Calculations on orthorhombic NiLaGe [Pnma] with r²SCAN yield a calculated density of 7.67 g/cm3, an E_compound − E_competing phases of 60 meV per atom, a cohesive energy (E_coh) of 4.86 eV atom⁻¹ and a density of states at the Fermi level of 0.67 per eV per atom.
With r²SCAN, we obtain for orthorhombic Tl2Mg5 [Ibam] a calculated density of 5.48 g/cm3, an E_compound − E_competing phases of -6 meV per atom, a cohesive energy (E_coh) of 1.88 eV atom⁻¹ and a density of states at the Fermi level of 0.337 per eV per atom. Experiment gives it a density of 5.43 g/cm³ (Mg5Ga2 type, powder, X-ray density).
With r²SCAN+D4, we obtain for trigonal molybdenum(IV) telluride [P-3m1] (no spin) a calculated density of 7.35 g/cm3 and a density of states at the Fermi level of 0.436 per eV per atom. Experimentally, MoTe2 (P63/mmc) has a density of 7.7 g/cm³.
With GGA-PBE, we obtain for cubic CoLaGe [P2_13] a calculated density of 7.14 g/cm3, a cohesive energy (E_coh) of 4.90 eV atom⁻¹ and a density of states at the Fermi level of 0.43 per eV per atom.
Calculations on CsHg4Cl5 [I4/mmm] with GGA-PBE yield a calculated density of 5.71 g/cm3, an E_compound − E_competing phases of 180 meV per atom and a cohesive energy (E_coh) of 1.55 eV atom⁻¹.
With r²SCAN+rVV10, we obtain for Li3AlGeO5 [Cm] a calculated density of 4.15 g/cm3, an E_compound − E_competing phases of 41 meV per atom and a cohesive energy (E_coh) of 5.17 eV atom⁻¹.
With GGA-PBE, we obtain for SmIr2B [P6222] a calculated density of 13.87 g/cm3, an E_compound − E_competing phases of 113 meV per atom and a density of states at the Fermi level of 0.49 per eV per atom.
With r²SCAN, we obtain for monoclinic Cr2FeSe4 [C2/m] a calculated density of 5.76 g/cm3 and an E_compound − E_competing phases of 27 meV per atom. In the lab, it shows a density of 5.71 g/cm³ (monoclinic, NiAs-related, X-ray).
Calculations on Ag2BaS2 [I4/mmm] with r²SCAN+rVV10 yield a calculated density of 6.21 g/cm3 and a cohesive energy (E_coh) of 3.99 eV atom⁻¹.
Calculations on rhombohedral BaZnC2O6 [R-3c] with GGA-PBE yield a calculated density of 4.15 g/cm3, an E_compound − E_competing phases of 19 meV per atom and a cohesive energy (E_coh) of 5.57 eV atom⁻¹.
Calculations on monoclinic B2SO6 [C2] with r²SCAN yield a calculated density of 3.02 g/cm3, an E_compound − E_competing phases of 74 meV per atom and a cohesive energy (E_coh) of 5.48 eV atom⁻¹.
Calculations on triclinic Mn2Bi2Tl3F13 [P1] with r²SCAN yield a calculated density of 6.47 g/cm3, an E_compound − E_competing phases of 69 meV per atom and a cohesive energy (E_coh) of 3.88 eV atom⁻¹.
Calculations on orthorhombic IrFeMn4 [Amm2] with r²SCAN yield a calculated density of 9.66 g/cm3, an E_compound − E_competing phases of 71 meV per atom, a cohesive energy (E_coh) of 4.29 eV atom⁻¹ and a density of states at the Fermi level of 0.64 per eV per atom.
Calculations on cubic AlTaOs2 [Fm-3m] with r²SCAN yield a calculated density of 16.49 g/cm3, an E_compound − E_competing phases of -185 meV per atom, a cohesive energy (E_coh) of 7.60 eV atom⁻¹ and a density of states at the Fermi level of 0.03 per eV per atom.
With r²SCAN, we obtain for orthorhombic RhSbO4 [Pnc2] a calculated density of 7.26 g/cm3, an E_compound − E_competing phases of 20 meV per atom and a cohesive energy (E_coh) of 4.51 eV atom⁻¹.
Calculations on monoclinic Cr2Mn2Mg3Se7 [C2/m] with r²SCAN+rVV10 yield a calculated density of 5.06 g/cm3, an E_compound − E_competing phases of 59 meV per atom, a cohesive energy (E_coh) of 3.82 eV atom⁻¹ and a density of states at the Fermi level of 0.32 per eV per atom.
With r²SCAN, we obtain for monoclinic RuGaBaO5 [C2/c] a calculated density of 5.87 g/cm3 and a cohesive energy (E_coh) of 5.13 eV atom⁻¹.
With r²SCAN+rVV10, we obtain for tetragonal Be2ZnN2 [I4/mmm] a calculated density of 3.70 g/cm3, an E_compound − E_competing phases of 43 meV per atom and a cohesive energy (E_coh) of 4.63 eV atom⁻¹.
Calculations on orthorhombic MnLiSi2O6 [Cmce] with r²SCAN+U yield a calculated density of 3.23 g/cm3.
With r²SCAN+U, we obtain for tetragonal VMnNaF6 [P4_2nm] a calculated density of 3.50 g/cm3 and an E_compound − E_competing phases of 0 meV per atom.
Calculations on tetragonal Lu2AsO2 [I4/mmm] (no spin) with r²SCAN yield a calculated density of 8.92 g/cm3, a cohesive energy (E_coh) of 6.33 eV atom⁻¹ and a density of states at the Fermi level of 0.14 per eV per atom.
With r²SCAN+rVV10, we obtain for trigonal Mg6Sr4Li2N7 [P-3m1] a calculated density of 3.44 g/cm3, a cohesive energy (E_coh) of 3.68 eV atom⁻¹ and a density of states at the Fermi level of 0.07 per eV per atom.
With r²SCAN, we obtain for cubic NiMgYbH4 [P2_13] a calculated density of 5.99 g/cm3, an E_compound − E_competing phases of 24 meV per atom and a cohesive energy (E_coh) of 2.99 eV atom⁻¹.
Calculations on Sr2EuSnS4 [Cmmm] with r²SCAN yield a calculated density of 4.47 g/cm3, an E_compound − E_competing phases of 55 meV per atom and a cohesive energy (E_coh) of 4.52 eV atom⁻¹.